crystal & symmetry & system & method & remark & result & expt. \\
\hline
3C-SiC & F-43m & - & optB88-vdW & doubtful: it includes the strain energy of another functional's geometry & ΔEf -0.29 eV/atom & formation enthalpy = -65.3 kJ/mol (β, cubic, 298 K) \\
rock-salt thallium(I) iodide & - & (001) facet, 7.1 Å film & HSE06 & - & computed Eg^dir 3.550 eV & bulk TlI (Cmcm): band gap = 2.8 eV \\
beta-Ge3N4 & P63/m & (0001) surface, 7.7 Å film & PBE0@PBE & - & computed Eg^dir 2.809 eV & - \\
Ti5C2N3 & C2/m & neutral N vacancy (site 2 of 2), 30-atom cell & PBEsol & - & average outward displacement of the defect's nearest neighbors 0.088 Å; max. displacement of host atoms 0.105 Å & - \\
theta-aluminum oxide & #12 & (110) facet, 8.6 Å film & PBE0@PBE & - & ionization potential (IP) 8.22 eV & - \\
La₃LuO₆ & #156 & (112̄0) facet, 5.8 Å film & PBE & - & surface energy per unit area 0.99 J m⁻² & - \\
GdYN₂ & #123 & (110) facet, 9.8 Å film & LDA & doubtful: it includes the strain energy of another functional's geometry & surface energy per unit area 1.18 J m⁻² & - \\
In & Im-3m & (110) surface, 13.1 Å film & PBEsol & doubtful & N(E) within ~0.2 eV of EF 0.537 states/eV per atom & - \\
tungsten(VI) oxide (WO₃) & #221 & point defect V_O⁰, 32-atom cell & LAK & doubtful: the moment doesn't fit the electron count, so bands are partly filled on this k-mesh & computed largest eigenvalue gap in the neighborhood of the Fermi level 0.997 eV; computed HOMO-LUMO gap 0.000 eV & undoped WO3 (γ, monoclinic I): band gap = 2.6 eV (298 K) \\
lanthanum lutetium oxide (LaLuO₃) & #11 & - & r2SCAN & - & effective mass of electrons 1.29 m_e & - \\
PbFCl-type zirconium oxysulfide & - & point defect V_Zr⁰, 24-atom cell, from the pure elements & PBEsol & doubtful: it includes the strain energy of another functional's geometry & ΔEf 10.54 eV & - \\
α-cesium chloride & - & (110) facet, 11.2 Å film & LDA & - & surface energy per unit area 0.24 J m⁻² & - \\